First-principles data

HSE06-D3//r2SCAN+rVV10 run on atomic O adsorbed on Si0.5Ge0.5(100)-(2×1), with one H on each dimer atom, coverage 0.82 per nm² (remark: not checked against measurements; one random arrangement of the alloy; a bond of the surface opens) finished: energy of adsorption, negative when adsorption is favorable = -6.18 eV, adsorption energy with respect to 1/2 O2(g) = -3.47 eV
rev-vdW-DF2 run on conversion of Ta(NH2)F* to Ta(HF)(NH)* on N-terminated ε-TaN(10-11) (remark: this method puts whole depositions too far uphill) finished: ΔE of reaction with adsorbates at infinite separation = 2.13 eV
r2SCAN run on In-Ga-Zn oxide (amorphous, 2:3:1 metal atomic ratio), O atom (bonded to 1 In, 1 Ga and 1 Zn at 1.80 to 2.15 Å), defect-free, quenched sample 1 (remark: such values missed their lab check; a learned potential made the glass) finished: ¹⁷O quadrupole coupling C_Q (eQV_zz/h) = 3.81 MHz, asymmetry parameter η of the electric field gradient tensor = 0.19
r2SCAN+rVV10 run on a-HfO2 slab with 6.7 surface OH per nm², HfCl4 adsorbed on a full inhibitor layer of methanesulfonic acid (bound by MeSO3H + OH* → CH3SO3* + H2O; 4.2 per nm²), less one molecule per cell,, 1.19 nm² cell (remark: not checked against measurements; includes a rearrangement of the surface; one patch of a glass that a learned potential made; the reference layer relaxed to a lower form) finished: adsorption energy for molecular (undissociated) adsorption, negative if favourable = -1.25 eV
LAK run on interstitial oxygen in a stack of amorphous HfO2 sandwiched between W(110) electrodes, 3.4 Å inside the electrode from interface 1, 8.8×10¹³ per cm² (remark: one site in one model; includes a wider rearrangement of the stack; only its sign was checked against measurements) finished: electron barrier shift (positive for an increase in effective work function) = -0.06 eV
PBEsol on r2SCAN geometries run on Mg on Ta's site in amorphous Ru50Ta50, mean over sites (remark: the same calculation in r2SCAN missed its lab check; a learned potential made the glass; only 2 sites gave a value; sites were chosen for an easy hop of the host's atom) finished: vacancy-hop activation energy relative to Ta self-diffusion (migration barrier difference minus binding energy) = -0.70 eV
r2SCAN-D4//ωB97X-D3(BJ) run on the gas-phase dissociative ionization e⁻ + MoO2(NH2) → MoO2 + NH2⁺ + 2 e⁻ (remark: not checked against measurements) finished: thermodynamic threshold energy at 0 K = 15.20 eV
r2SCAN run on amorphous In-Zn-O with In:Zn = 1:2, O atom (bonded to 4 Zn; 3.54 Å from the defect) at an O vacancy holding one H (charge +1; as H on metal; the missing O was bonded to 2 In and 2 Zn; nearest metals Zn at 1.9 Å, In at 2.1 Å, In at 2.3 Å, Zn at 2.9 Å and Zn at 3.5 Å) (remark: such values missed their lab check; a learned potential made the glass; the sign means little, as η is near 1) finished: ¹⁷O quadrupole coupling C_Q (eQV_zz/h) = -0.84 MHz, asymmetry parameter η of the electric field gradient tensor = 0.91
r2SCAN + one-dimensional multiphonon theory with HSE06 coupling run on 4H-SiC [P63mc], vacancy of C, on the quasi-cubic site of C, net spin 1 μB at charge -1 and 0 μB at charge -2 (remark: one charge is never the lowest (negative U); this level is far from its measurements; depends on where the coupling is taken; such values missed their lab check badly, and real capture can be far faster) finished: direct multiphonon-emission cross section for conduction-band electron capture at 300 K, q = -1 = 9.2e-20 cm²
scalar-relativistic PBE0 run on gallium–xenon neutral-atom pair in isolation, lowest electronic state found, relative to the separate atoms (remark: not checked against measurements) finished: two-body interaction energy at 1.3 Å separation = 57.64 eV, two-body interaction energy at 1.4 Å separation = 40.22 eV, two-body interaction energy at 1.5 Å separation = 28.26 eV, two-body interaction energy at 1.6 Å separation = 19.96 eV, two-body interaction energy at 1.8 Å separation = 10.08 eV, two-body interaction energy at 2 Å separation = 5.151 eV
PBEsol run on yttrium- and tantalum-doped TiO2 anatase (1 Y and 1 Ta in place of titanium in 8 formula units), lowest arrangement found, stress-free (remark: the same calculation in r2SCAN+rVV10 missed its lab check; these methods wrongly put other TiO2 phases below rutile) finished: E − E_rutile = -66.6 meV per formula unit
CCSD(T)//ωB97X-D3(BJ) run on SbH2 + Br⁻ channel of DEA to gaseous SbH2Br (remark: not checked against measurements) finished: thermodynamic threshold energy at 0 K = -0.63 eV
RPBE//rev-vdW-DF2 run on CNH2* dissociation to CNH* + H* on the (110) face of the γ phase of TiAl, Al-terminated finished: reaction barrier measured from the adsorbed reactant = 1.34 eV
r2SCAN run on the Si-terminated fluorite CoSi2(111) / 8.2 H atoms per nm² / Si-terminated fluorite CoSi2(111) junction, listed from the bottom up, close-packed rows parallel, the two leads aligned (remark: an idealized interface) finished: Q_Bader/A of the H = -3.6 e/nm²
r2SCAN run on C [No. 227], in biaxial tension in (111), equal strains in the plane, free along its normal finished: stored elastic energy when biaxially strained by 12% = 481.2 meV/atom, stored elastic energy when biaxially strained by 14% = 622.9 meV/atom, stored elastic energy when biaxially strained by 16% = 773.7 meV/atom, stored elastic energy when biaxially strained by 18% = 931.3 meV/atom, stored elastic energy when biaxially strained by 20% = 1093.5 meV/atom, stored elastic energy when biaxially strained by 22% = 1258.2 meV/atom
scalar-relativistic r2SCAN run on nitrogen–germanium neutral-atom pair in isolation, lowest electronic state found, head-on collision, by centre-of-mass energy (remark: not checked against measurements) finished: distance of closest approach at 1 eV = 1.312 Å, distance of closest approach at 3 eV = 1.265 Å, distance of closest approach at 10 eV = 1.160 Å, distance of closest approach at 30 eV = 1.004 Å, distance of closest approach at 100 eV = 0.779 Å, distance of closest approach at 300 eV = 0.568 Å